Calculated properties

Compound, System, Method, Remark, Base-10 logarithm of the uptake rate on Mo(110) relative to SiO2 at 150 °C
bare Mo(110) versus amorphous SiO2 with 4.1 OH per nm², "initial uptake of bis(tert-butylimido)bis(dimethylamido)molybdenum after the inhibitor acetic acid (100 Pa; a layer with a one-molecule gap in each cell wherever it stays), precursor at 10 Pa", transition-state theory on r²SCAN+rVV10 (no better than guessing on published processes), "this method missed its lab check on sticking probabilities; first steps on ideal surfaces, not a film's selectivity; one patch of a glass that a learned potential made; the slab has a lower form; this approach missed its lab check on selectivity; uptake on SiO2 is rough", -13.4